MoIrP (Pnma) by r²SCAN => real part of the dielectric constant at a wavelength of 633 nm 12, ε″(633 nm) 30
orthorhombic TiCuZnIn (No. 47) by r²SCAN => wavelength of the dip in R(λ) 530 nm, R at the reflectance dip 38 %
tetragonal Ca2NiPd4Ge3 (No. 115) by r²SCAN => hydrostatic bulk modulus 99.6 GPa
tetragonal W2FePt (No. 123) by r²SCAN => average Bader volume per W atom 14.5 Å^3, average Bader volume per Fe atom 10.9 Å^3, average Bader volume per Pt atom 18.4 Å^3
tetragonal Ba2CaPd3Bi4 (No. 115) by r2SCAN+rVV10 => principal component of the electric field gradient at the barium site 5.17 ×10²¹ V/m², Ba quadrupolar asymmetry parameter ηQ 0.09, magnitude of the Ba quadrupole coupling constant 29.5 MHz, highest ν_NQR(Ba) 14.8 MHz, principal component of the electric field gradient at the calcium site -0.12 ×10²¹ V/m², Ca quadrupolar asymmetry parameter ηQ 0.00
orthorhombic La3Ag9Ga2 (No. 71) by r²SCAN => density of states at the Fermi energy 0.52 per eV per atom
monoclinic FeCrV4O12 (No. 5) by r2SCAN+U shifted to the HSE06 gap => calculated offset of the absorption onset above the band gap 0.05 eV, direct-transition absorption onset at α = 10 × 10⁴ cm⁻¹ 2.73 eV, direct absorption coefficient at 589 nm 0.00 per μm, maximum theoretical PV efficiency for a 0.5-micrometer-thick absorber (direct absorption only) 13.2 %
RbNdS2 (R-3m) by r2SCAN+rVV10 => average net Bader charge per Rb atom 0.80 e, average net Bader charge per Nd atom 1.96 e, average net Bader charge per S atom -1.38 e
monoclinic SeBr2Cl3F6 (No. 12) by r2SCAN+rVV10 => calculated band gap 0.00 eV
monoclinic Ag2Pb2NpO6 (No. 12) by r2SCAN+U => ΔEf -1.57 eV per atom
monoclinic ScHfCoSi2 (No. 12) by r²SCAN => density of states at the Fermi energy 0.41 per eV per atom
triclinic Rb4H4Te2O10·10H2O (No. 2) by r²SCAN => CBM effective mass 0.87 m_0